DFT results

Crystal  Space group  Case  Theory  Remark  Highest-frequency Γ mode without LO–TO splitting [1/cm]
In4PAs2Sb  I-4  -  PET-OMAD-S (machine-learned potential)  without LO-TO splitting  292
Hf2RhAu  P4/mmm  -  GGA-PBEsol  without LO-TO splitting  146
zinc blende cobalt mononitride  -  -4.5% uniaxial strain along [110]  HSE  without LO-TO splitting  733
BaAgAl2 intermetallic  #166  -  PET-OMat-S (machine-learned potential)  without LO-TO splitting  256